Computed values

Compound; Space group; Case; Theory; Result
GaNb₃N₄; Pm3̄m; wavelength: 800, thickness: 10; PBEsol; "lowest principal plasma energy 8.19 eV; ratio of the second-largest to the largest principal plasma energy 1; reflectivity R(λ = 800 nm) 91 %; plasmonic quality factor −ε1/ε2 at 800 nm 3.13; CIE 1976 lightness (L*) 94; a* value -4"
V₅SiB₂ T2 phase; -; wavelength: 350, thickness: 10; PBEsol; "lowest principal plasma energy 2.85 eV; ratio of the second-largest to the largest principal plasma energy 0.94; reflectivity R(λ = 350 nm) 53 %; plasmonic quality factor −ε1/ε2 at 350 nm 0.03; CIE 1976 lightness (L*) 77; a* value 1"
HfN (hafnium(III) nitride); P6₃/mmc; -; r2SCAN; "lowest principal plasma energy 2.10 eV; ratio of the second-largest to the largest principal plasma energy 0.64; solar absorptance αs (flat surface) 41 %; light transmittance τv of a layer of thickness 10 nm under daylight illumination 23 %; plasmonic quality factor −ε1/ε2 at 633 nm 0.26; reflectivity R(λ = 633 nm) 70 %"
TbS2; P4/nmm; -; r²SCAN+rVV10; "lowest principal plasma energy 0.20 eV; ratio of the second-largest to the largest principal plasma energy 1; solar absorptance αs (flat surface) 46 %; light transmittance τv of a layer of thickness 10 nm under daylight illumination 85 %; plasmonic quality factor −ε1/ε2 at 633 nm 0.19; reflectivity R(λ = 633 nm) 59 %"
Al₁₁S₁₆; P4̄m2; -; r2SCAN; "lowest principal plasma energy 2.00 eV; ratio of the second-largest to the largest principal plasma energy 1; solar absorptance αs (flat surface) 80 %; light transmittance τv of a layer of thickness 10 nm under daylight illumination 93 %; plasmonic quality factor −ε1/ε2 at 633 nm 0.00; reflectivity R(λ = 633 nm) 14 %"
Ca2Pd3Ge; R-3m; wavelength: 1240, thickness: 10; r2SCAN; "lowest principal plasma energy 3.50 eV; ratio of the second-largest to the largest principal plasma energy 0.66; reflectivity R(λ = 1240 nm) 69 %; plasmonic quality factor −ε1/ε2 at 1240 nm 0.10; CIE 1976 lightness (L*) 83; a* value -1"
KBa4O5; Immm; -; r²SCAN+rVV10; "lowest principal plasma energy 0.51 eV; ratio of the second-largest to the largest principal plasma energy 0.20; solar absorptance αs (flat surface) 75 %; light transmittance τv of a layer of thickness 10 nm under daylight illumination 99 %; plasmonic quality factor −ε1/ε2 at 633 nm 0.00; reflectivity R(λ = 633 nm) 29 %"
half-Heusler MgAuSn; -; -; r2SCAN; "lowest principal plasma energy 6.78 eV; ratio of the second-largest to the largest principal plasma energy 1; solar absorptance αs (flat surface) 34 %; light transmittance τv of a layer of thickness 10 nm under daylight illumination 69 %; plasmonic quality factor −ε1/ε2 at 633 nm 1.34; reflectivity R(λ = 633 nm) 62 %"
Ta4BS5; C2/m; -; r2SCAN; "lowest principal plasma energy 0.79 eV; ratio of the second-largest to the largest principal plasma energy 0.37; solar absorptance αs (flat surface) 57 %; light transmittance τv of a layer of thickness 200 nm under daylight illumination 0.00 %; plasmonic quality factor −ε1/ε2 at 555 nm 0.00; reflectivity R(λ = 555 nm) 45 %"
CaNdB₁₂; Fm3̄m; -; r2SCAN; "lowest principal plasma energy 4.17 eV; ratio of the second-largest to the largest principal plasma energy 1; solar absorptance αs (flat surface) 59 %; light transmittance τv of a layer of thickness 10 nm under daylight illumination 79 %; plasmonic quality factor −ε1/ε2 at 633 nm 0.00; reflectivity R(λ = 633 nm) 13 %"
Sr6RhPt; P-31c; wavelength: 633, thickness: 10; r2SCAN; "lowest principal plasma energy 1.90 eV; ratio of the second-largest to the largest principal plasma energy 0.87; reflectivity R(λ = 633 nm) 57 %; plasmonic quality factor −ε1/ε2 at 633 nm 0.63; CIE 1976 lightness (L*) 77; a* value 4"
K3Tl4Te4; Immm; -; r2SCAN; "lowest principal plasma energy 1.78 eV; ratio of the second-largest to the largest principal plasma energy 1; solar absorptance αs (flat surface) 71 %; light transmittance τv of a layer of thickness 200 nm under daylight illumination 2 %; plasmonic quality factor −ε1/ε2 at 555 nm 0.00; reflectivity R(λ = 555 nm) 28 %"